Computed values

- amorphous InGaZnO4 quenched at 270 K/ps, O atom (neighbours Zn at 1.96 Å (which has 4 O), Zn at 1.98 Å (5 O), In at 2.08 Å (4 O), Zn at 2.13 Å (4 O); 3.28 Å from the defect) at an O vacancy (charge +1; the missing O was bonded to 2 In and 1 Ga; nearest metals In at 1.1 Å, In at 2.4 Å, Ga at 2.9 Å, Ga at 3.3 Å and Zn at 3.7 Å): LAK on r²SCAN geometries (remark: not checked against measurements; a learned potential made the glass; the structure isn't a minimum in HSE06; this form is never the stable one in HSE06) ¹⁷O isotropic hyperfine coupling constant -54.0 MHz, smallest-magnitude ¹⁷O A-tensor principal component -40.9 MHz, principal value of A(¹⁷O) with the second-largest magnitude -41.7 MHz, principal value of A(¹⁷O) with the largest magnitude -79.5 MHz